First-principles data

Q: What does LDA give for ordered PbSn$_3$Se$_{3.5}$S$_{0.5}$ (Cm, #8)?
A: The hole mass (harmonic mean over directions) is 0.131 m_e.

Task: estimate the PBEsol result for AlAgS$_2$O$_8$ (C2/m, #12) (remark: doubtful).
Answer: hole mass (harmonic mean over directions) 3.354 m_e